DFT results

Cu(111)/Si-terminated 3C-SiC(111) coincidence interface containing Co, minimum-energy site, areal solute density 1/0.72 nm⁻², commensurate 13:9 surface cells, θ = 13.9°, ε(SiC) = -1.4%, -1.4% | r²SCAN (remark: an idealized interface, with no sites tried inside the SiC) | distance from the Co solute to the nearest C atom 2.37 Å | distance from the Co solute to the nearest Si atom 2.41 Å | distance from the Co solute to the nearest Cu atom 2.51 Å | atoms-in-molecules (AIM) charge of the Co solute atom 0.14 e | m_Hirshfeld of the Co solute 1.57 μB | V_Voronoi of the Co solute 12.3 Å^3